We ran r²SCAN+D3 on Ru$_{2}$Gd [#194] and found that its lattice constant a is 5.238 Å and its lattice constant c is 8.902 Å. As measured, it has a = 5.271, c = 8.904 Å (MgZn2 type).
When hcp Mg [#194] is calculated with HSEsol, the lattice constant a is 3.197 Å and the lattice constant c is 5.091 Å. As measured, Mg (P63/mmc) has a = 3.2 Å (hcp).